r2SCAN run on GdPd2Al3 (P6/mmm, No. 191) finished: average vacancy-set energy = 1.72 eV
r2SCAN run on Y2Ir2Ge (C2/c, No. 15) finished: mass per unit volume = 10.49 g/cc, E_compound − E_competing phases = 5 meV atom⁻¹, cohesive energy = 6.22 eV atom⁻¹, D(E_F) = 0.66 per eV per atom